First-principles data

revPBE0 run on monoclinic Ca2GeS4 (#11) finished: calculated band gap = 4.12 eV
MS-PBEl run on tetragonal Pd4MnSc3 (#123) finished: calculated band gap = 0.00 eV
r2SCAN meta-GGA run on B3 beryllium sulphide, under biaxial strain of -0.75% in the (111) plane finished: calculated band gap = 3.55 eV; vs lab value: unstrained BeS (F-43m): band gap = 5.5 eV
B1WC run on alpha-NbO2 (I41/a) finished: calculated band gap = 1.55 eV; vs lab value: band gap = 0.88 eV
HSE06 hybrid DFT run on monoclinic NiIr7Ge4 (#12) finished: calculated band gap = 0.00 eV
DD-PBE0 run on SnFBr (C2/m) finished: calculated band gap = 3.46 eV
M05 run on CdZn4S2Se3 (R3m), +2.4% biaxial strain in the (0001) plane finished: calculated band gap = 3.09 eV
SCAN run on trigonal PtSnTi2S8 (#156) finished: calculated band gap = 0.40 eV
r2SCAN+D4 run on α-tetrafluoromethane, under an applied pressure of 1.5 GPa finished: calculated band gap = 10.62 eV
r2SCAN+D3(BJ) run on monoclinic Sn4SeS3Te4 (#8), strained +1.2% in shear between [010] and [100] finished: calculated band gap = 0.00 eV
HSE06 hybrid DFT run on PtAg3Au3In5 (P3m1) finished: calculated band gap = 0.00 eV
DFT (PBEsol) run on triclinic SnSr2Ba2S5 (#1), P1 chemical order, 56% hetero-pairs finished: calculated band gap = 1.62 eV
GW (G₀W₀@r2SCAN) run on orthorhombic Ga5N2P2As (#44) finished: calculated band gap = 1.44 eV
DD-r2SCANH run on triclinic C2H7N3S2 (#2) finished: calculated band gap = 3.65 eV
DFT (PBEsol) run on cubic BiSrPbSbO6 (#216) finished: calculated band gap = 1.26 eV
r2SCAN meta-GGA run on Sc2InTe (R3m) finished: calculated band gap = 0.00 eV
SG4 run on monoclinic VHf3C3N (#8), fixed Ti3VC3N cell finished: calculated band gap = 0.00 eV
r2SCAN+SOC run on monoclinic C10H10Br2N2Pd (#12) finished: calculated band gap = 2.24 eV
DFT (PBEsol) run on orthorhombic AlMnSc (#74) finished: calculated band gap = 0.00 eV
B3PW91 run on Li2AgAsI6 (R-3) finished: calculated band gap = 2.82 eV
AM05 run on tetragonal NiTa3W2 (#123), strained +6.75% in shear between [001] and [100] finished: calculated band gap = 0.00 eV
HSE06 hybrid DFT run on triclinic Cr3Mo3W6C7N5 (#1), biaxially strained by +1% in the (001) plane, cell otherwise fixed finished: calculated band gap = 0.00 eV
HSE06 hybrid DFT run on tetragonal Al5Co2Ti (#139) finished: calculated band gap = 0.00 eV
MN15-L run on monoclinic Hg2Pb4SeTe5 (#8) finished: calculated band gap = 0.67 eV
DFT-LDA run on tetragonal GaAuSe2 (#115) finished: calculated band gap = 0.00 eV
HISS run on monoclinic Ni3Fe7 (#12), ε = +2% along [001], all other strain components zero finished: calculated band gap = 0.00 eV
DFT (PBEsol) run on orthorhombic NiRuVSi3 (#25) finished: calculated band gap = 0.00 eV
v2-sregTM run on WCo3 (Pm-3n), no spin finished: calculated band gap = 0.00 eV
r2SCAN0 run on rhombohedral Al2B3P4As (#160), under biaxial strain of -3% in the (0001) plane finished: calculated band gap = 1.28 eV
HSE06 hybrid DFT run on orthorhombic GaRhTa (#62), fixed ScRhGa cell finished: calculated band gap = 0.00 eV
r2SCAN+rVV10 run on trigonal Zn4Hg3CdS8 (#156) finished: calculated band gap = 0.66 eV
HSE06 hybrid DFT run on hexagonal Ni5Zn (#189) finished: calculated band gap = 0.00 eV